compound	symmetry	case	functional	frequency of the lowest Γ-point optical mode (negative values denote imaginary frequencies) [cm^-1]
Ca2 O6 Ru1 Zn1	I4/m	at the lattice parameters of Sr2RuZnO6	MACE-MPA-0 (machine-learned potential)	-134.5